| Crystal | Space group | System | Method | Cell volume per atom [A^3/atom] |
|---|---|---|---|---|
| CsTl₂NbTe₄ | I4̄2m | - | PET-OMAD-S (machine-learned potential) | 37.8 |
| Pd₇Cu | Fmmm | - | r2SCAN meta-GGA | 14.6 |
| Cu₄Si | I4/m | uniaxial [110] strain of -0.5% | DFT (PBEsol) | 11.5 |
| Mg₃HfRh₈ | P3m1 | - | r2SCAN+rVV10+SOC | 15.7 |